Computed values

transition-state theory on optB88-vdW//r2SCAN+rVV10 predicts that the reaction [C6H6N]* + Ru(EtCp)2 → EtCp* + [C6H6N]Ru(EtCp) (Ru(EtCp)2 = bis(ethylcyclopentadienyl)ruthenium) at a full inhibitor layer of aniline (bound by aniline → C6H6N* + ½ H2; 4.3 per nm²), less one molecule per cell, on clean NiAl(110) (A = 0.92 nm², P = 10 Pa) (remark: not checked against measurements; a higher saddle may lie on the way; a lower path may exist; crowded by its periodic images; from a constrained structure, not a true saddle; with estimated vibrations) has a log10 of the net rate per site in s⁻¹, ignoring competing reactions (150 °C) of -36.6, a log10 of the net rate per site in s⁻¹, ignoring competing reactions (250 °C) of -29.7 and a log10 of the net rate per site in s⁻¹, ignoring competing reactions (350 °C) of -25.0. transition-state theory on rev-vdW-DF2//r2SCAN+rVV10 gives the reaction [C8H17S]* + HfCl4 → Cl* + [C8H17S]HfCl3* at a full inhibitor layer of 1-octanethiol (bound by OctSH → C8H17S* + ½ H2; 6.1 per nm²), less one molecule per cell, on clean tungsten (110) surface (A = 1.48 nm², P = 10 Pa) (remark: not checked against measurements; from a constrained structure, not a true saddle; the product can fall back, so it assumes a further step that takes 1 s; the top may be a constrained point on the way into the layer; with estimated vibrations) a log10 of the net rate per site in s⁻¹, ignoring competing reactions (150 °C) of -17.5, a log10 of the net rate per site in s⁻¹, ignoring competing reactions (250 °C) of -16.5 and a log10 of the net rate per site in s⁻¹, ignoring competing reactions (350 °C) of -16.1. transition-state theory on r2SCAN+rVV10 gives the reaction [C2H3O2]* + HfCp2Me2 → Me* + [C2H3O2]Hf(C5H5)2Me* (HfCp2Me2 = bis(cyclopentadienyl)dimethylhafnium) at a full inhibitor layer of acetic acid (bound by AcOH → C2H3O2* + ½ H2; 7.6 per nm²), less one molecule per cell, on bare Ru(0001) (1.57 nm² cell, gas at 10 Pa) (remark: not checked against measurements; a product has no bond to the surface, and might desorb; an unconfirmed saddle; with estimated vibrations) a log10 of the reverse rate constant in s⁻¹ (250 °C) of -13.3. transition-state theory on ωB97M-V//r2SCAN+rVV10 gives the reaction [C4H10O2Si]H* + Ru(EtCp)2 → [C4H10O2Si]Ru(EtCp)* + EtCpH (Ru(EtCp)2 = bis(ethylcyclopentadienyl)ruthenium) at a full inhibitor layer of butyltrihydroxysilane (bound by Si(nBu)(OH)3 + H* → SiC4H11O2* + H2O; 2.8 per nm²) on amorphous SiO2 surface with an OH density of 4.1 nm⁻² (A = 1.45 nm², P = 10 Pa) (remark: not checked against measurements; one patch of a glass that a learned potential made; the slab has a lower form; with estimated vibrations) a log10 of the net rate per site in s⁻¹, ignoring competing reactions (150 °C) of -19.2 and a log10 of the net rate per site in s⁻¹, ignoring competing reactions (250 °C) of -16.1. ωB97M-V//r2SCAN+rVV10 predicts that the reaction Mo(PhEt)2 → Mo(PhEt)* + PhEt (Mo(PhEt)2 = bis(ethylbenzene)molybdenum) on clean amorphous HfO2 (slab cell with a surface area of 1.19 nm²) (remark: not checked against measurements; its electronic state is in doubt; one patch of a glass that a learned potential made) has a reaction energy (from the separated reactants to the separated products) of -0.77 eV. rev-vdW-DF2//r2SCAN+rVV10 predicts that the reaction Ru(chd)(CO)3 → Ru(chd)(CO)2* + CO* (Ru(chd)(CO)3 = tricarbonyl(1,3-cyclohexadiene)ruthenium) at a full inhibitor layer of aniline (bound by aniline → C6H6N* + ½ H2; 4.5 per nm²) on bare TiN(100) (1.78 nm² cell) (remark: not checked against measurements; from a constrained structure, not a true saddle) has a transition-state energy (relative to the separated reactants) of 4.41 eV, an activation barrier (from the adsorbed state) of 4.83 eV and a shift of the transition-state energy by the inhibitor (inhibited less uninhibited surface, each at its best site) of 4.87 eV. transition-state theory on r2SCAN+rVV10 gives tricarbonyl(trimethylenemethane)ruthenium adsorbed on a full inhibitor layer of 3-hexyne (bound by hexyne → C6H10*; 0.6 per nm²) on model Ru native oxide: disordered RuO2 overlayer on Ru(0001), 3.8 OH per nm² (A = 1.57 nm², P = 10 Pa) (remark: not checked against measurements; one patch of a glass that a learned potential made; with estimated vibrations) a log10 of the equilibrium fractional coverage by the intact molecule, ignoring reactions (250 °C) of -4.8. r2SCAN+rVV10 predicts that the reaction C5H9O2* → C5H9O* + O* at a full inhibitor layer of pivalic acid (bound by tBuCOOH → C5H9O2* + ½ H2; 3.4 per nm²) on clean copper (111) surface (slab cell with a surface area of 1.48 nm²) has a Bader charge of the reacting Cu atom at the transition state of 0.27 e, a Bader charge of the reacting C atom at the transition state of 0.89 e and a Bader charge of the reacting O atom at the transition state of -0.98 e. transition-state theory on rev-vdW-DF2//r2SCAN+rVV10 gives the reaction N-H* + Al(iBu)3 → N-Al(iBu)2* + isobutane (Al(iBu)3 = triisobutylaluminium) on a-Si3N4 with 4.3 NH2/nm² and 4.3 NH/nm² (A = 2.33 nm², P = 10 Pa) (remark: not checked against measurements; its edge-sharing tetrahedra may be unusually reactive; one patch of a glass that a learned potential made; the slab has a lower form) a Arrhenius activation energy of desorption of the gaseous product (250 °C) of 0.28 eV and a log10 of the rate constant of desorption of the gaseous product in s⁻¹ (250 °C) of 12.6. transition-state theory on HSE06-D3(BJ)//r2SCAN+rVV10 predicts that the reaction Ru(CO)3(dmbd·H)* + H2 → Ru(CO)2(dmbd·H)(H2)* + CO on amorphous WO3 with 4.1 OH per nm² (a model of tungsten's native oxide), carrying the product of O-H* + Ru(dmbd)(CO)3 → O-Ru(CO)3(dmbd·H)* (A = 1.46 nm², P = 10 Pa) (remark: not checked against measurements; one patch of a glass that a learned potential made; the ligand could probably leave far faster unaided; the saddle may be that of another motion; with estimated vibrations) has a log10 of the net rate per site in s⁻¹, ignoring competing reactions (150 °C) of -9.0, a log10 of the net rate per site in s⁻¹, ignoring competing reactions (250 °C) of -6.1, a log10 of the net rate per site in s⁻¹, ignoring competing reactions (350 °C) of -4.1 and a log10 of the net rate per site in s⁻¹, ignoring competing reactions (450 °C) of -2.6. transition-state theory on ωB97M-V//r2SCAN+rVV10 predicts that tricarbonyl(2,3-dimethylbutadiene)ruthenium adsorbed on amorphous InGaZnO4 with 6.9 OH per nm² (1.16 nm² cell) (remark: not checked against measurements; one patch of a glass that a learned potential made; the slab has a lower form) has a Arrhenius activation energy of molecular desorption (250 °C) of 0.81 eV, a log10 of the rate constant of molecular desorption in s⁻¹ (150 °C) of 8.3, a log10 of the rate constant of molecular desorption in s⁻¹ (250 °C) of 10.2, a log10 of the rate constant of molecular desorption in s⁻¹ (350 °C) of 11.4 and a log10 of the rate constant of molecular desorption in s⁻¹ (450 °C) of 12.3. transition-state theory on optB88-vdW//r2SCAN+rVV10 predicts that the reaction Mo(CO)6 → Mo(CO)5* + CO at a full inhibitor layer of octylphosphonic acid (bound by OctPO3H2 → OctPO3H2*; 4.5 per nm²) on amorphous Al2O3 surface with an OH density of 7.2 nm⁻² (A = 1.11 nm², P = 10 Pa) (remark: not checked against measurements; a structure isn't fully relaxed; from a constrained structure, not a true saddle; one patch of a glass that a learned potential made; the reference layer relaxed to a lower form; the slab has a lower form; with estimated vibrations) has a log10 of the rate constant of the reaction from the adsorbed state in s⁻¹ (250 °C) of -54.9. transition-state theory on optB88-vdW//r2SCAN+rVV10 gives the reaction MoCl5 → MoCl4* + Cl* at a full inhibitor layer of butanethiol (bound by BuSH → C4H9S* + ½ H2; 5.0 per nm²), less one molecule per cell, on Mo(110), with half a layer of O in threefold hollows (2×1) (1.82 nm² cell, gas at 10 Pa) (remark: not checked against measurements; an unconfirmed saddle; each molecule is taken to wait as the bound ion; the adsorbed precursor is ionized, so this holds only at about one per cell; the reference layer relaxed to a lower form; with estimated vibrations) a Arrhenius activation energy of the reaction from the adsorbed state (400 °C) of 0.26 eV, a log10 of the rate constant of the reaction from the adsorbed state in s⁻¹ (400 °C) of 10.4 and a log10 of the forward rate per site in s⁻¹, ignoring the reverse reaction (400 °C) of 4.1.